Simulation summary

Ti₄TaGe₃ (titanium tantalum germanide) in C2/c, As_Ge (next to 2 Ge and 8 Ti), on 1 of 12 sublattice sites
functional: SG4
remark: doubtful: it includes the strain energy of another functional's geometry
substitution energy: -0.31 eV